DFT results

Compound & Symmetry & Theory & Hill-averaged shear modulus G_H [GPa] & Young's modulus (Voigt–Reuss–Hill average) [GPa] & Elastic stiffness constant C11 [GPa] & Elastic stiffness constant C12 [GPa] & Elastic stiffness constant C13 [GPa] & Elastic stiffness constant C33 [GPa] \\
\hline
Ba2SrNb2O8 & R-3m, No. 166 & SevenNet-l3i5+D3(BJ) (machine-learned potential) & 14.16 & 39.89 & 92.81 & 40.60 & 65.33 & 188.5 \\